Calculated properties

r2SCAN meta-GGA gives Y4Mg3Sn (space group R-3m, rhombohedral) a modulus of rigidity of 31 GPa and a Young's modulus of 78 GPa.
the Boltzmann equation for a metal (r2SCAN, scaled by Ziman's formula, with PBEsol's spin-orbit correction) predicts that Hf2AlGe3 (space group Amm2, orthorhombic) has a phonon contribution to the resistivity at 77 K from Ziman's formula with the r2SCAN functional and any spin-orbit coupling (SOC) correction of 3.02 μΩ-cm.
a calculation of effective masses (r2SCAN on HSE06's structure, without spin-orbit coupling) gives WAs14O24 (space group P1) a vertical energy gap from the conduction band edge to the next band up of 0.37 eV, a closest approach in energy of the top valence band to the next lower band around the VBM of 0.01 eV, an absolute VBM offset between spin channels of 0.00 eV and a splitting between the top two valence bands at the VBM of 0.04 eV.
r2SCAN meta-GGA predicts that LaAu2Al3 (space group C2/m, monoclinic) has an intrinsic resistivity at 300 K of 29.2 μΩ-cm.
r2SCAN+rVV10 gives CuZn2AlS4 (space group I-42m, tetragonal) a bulk modulus B of 86 GPa.
r2SCAN+rVV10 predicts that Ca2SnSe4 (space group Cmmm) has a volume of 28.2 Å^3/atom.
r2SCAN+rVV10 gives the shandite-type Pd3Pb2S2(01-15) surface a work function φ of 4.55 eV.
r2SCANh gives rock-salt nickel oxide a net spin moment of 0.00 μ_B/atom.
Boltzmann equation in PET-OMat, on a structure that the potential relaxed and DFT didn't predicts that LiFeMoO4Cl (space group P2_1/m, monoclinic) (temperature: 300) has an average phonon linewidth-to-frequency ratio at 300 K from the Boltzmann transport equation with a machine-learned interatomic potential of 31.29 %.
r2SCAN, with independent particles gives PdAg7 (space group Fm-3m, cubic) an imaginary refractive index k of the film at 365 nm of 1.86 and a real part of the film's complex refractive index at 365 nm of 1.22.
TASK predicts that ZnIn2GeN4 (space group I-42m, tetragonal) has a theoretical offset of the lowest direct gap above the band gap from the TASK meta-GGA of 0.00 eV.
r2SCAN meta-GGA predicts that the Sr5Si2N6(112) surface (space group C2/c, monoclinic) has an E_surf of 1.02 J/m^2.
r2SCAN meta-GGA gives Hf3CdN (space group Cmcm) a ρ of 12.56 g/cc, a formation energy ΔEcp relative to the most competing phases of 2 meV/atom, a cohesive energy (E_coh) of 5.84 eV atom⁻¹ and a DOS(EF) of 0.52 per eV per atom.
r2SCAN+rVV10 predicts that TiFePd6 (space group P4/mmm, tetragonal) (remark: the magnetic order is undecided) has a net spin moment of 0.58 μ_B/atom.
DFT (PBEsol) predicts that Lu6CoBi2 (space group P-62m, hexagonal) has a volume of 24.8 Å^3/atom.
r2SCAN meta-GGA predicts that NiPdSi2 (space group Pmc2_1, orthorhombic) has a majority-minus-minority spin polarisation of the current of 0.00 %, a minimum directional plasma frequency of 4.35 eV, a largest plasma energy ħω_p along any direction of 5.82 eV, a ρλ figure of merit of 14.2 10⁻¹⁶ Ω m², a minimum ρλ over the transport axes of 10.8 10⁻¹⁶ Ω m² and a (ρλ)_max (worst axis) of 19.7 10⁻¹⁶ Ω m².
r2SCAN meta-GGA predicts that the Ni7PtSi8(011) surface (space group P-1, triclinic) (spin-paired calculation) has an E_surf of 1.82 J/m^2.
r2SCAN meta-GGA gives Ni2Sb3 (space group P6_3/mmc, hexagonal) a net spin moment of 0.00 μ_B/atom.
derived from AMSET without the carriers' screening of phonons (r2SCAN's bands fitted to HSE06's, with spin-orbit coupling), and from the phonons' Boltzmann equation (r2SCAN+rVV10) predicts that Na3CuTe2 (space group Pnma, orthorhombic) has a maximum p-type thermoelectric figure of merit at 600 K (κL scaled from 300 K) of 0.759.
r2SCAN meta-GGA predicts that YScSiO5 (space group C2/c) has a volume of 12.4 Å^3/atom.
r2SCAN meta-GGA gives ZnFeO4 (space group P2/c, monoclinic) a bulk modulus B of 158 GPa.
r2SCAN+rVV10 predicts that Ba2MgIr4Ge4 (space group Cmcm, orthorhombic) has a modulus of rigidity of 51 GPa and a Young's modulus of 133 GPa.
HSE06 hybrid DFT gives Cu2GaTe3 (space group Cc, monoclinic) a theoretical E_gap of 0.00 eV.
r2SCAN meta-GGA predicts that the Sr2GaSbO6(02-21) surface (space group R-3, rhombohedral) (remark: may be polar) has an E_surf of 1.38 J/m^2.